According to Boltzmann equation in PET-MAD, on a structure that the potential relaxed and DFT didn't, O4RbSiY (space group P212121) (temperature: 300) has a ratio of coherences' conductivity κ_C to total lattice thermal conductivity at 300 K (Boltzmann equation, machine-learned force field) of 28.00 %, a four-phonon scattering rate normalized to the total rate for heat-carrying phonons at 300 K (BTE with MLP force constants) of 7.0 %, a mean free path above which phonons carry half of the heat at 300 K (Boltzmann transport, machine-learned potential) of 5.1 nm, an a-axis lattice thermal conductivity at 300 K (BTE, machine-learned potential) of 1.81 W/m·K, a κ_L along b at 300 K (BTE, MLIP) of 1.63 W/m·K and a c-axis lattice thermal conductivity at 300 K from the Boltzmann transport equation with a machine-learned potential of 1.26 W/m·K.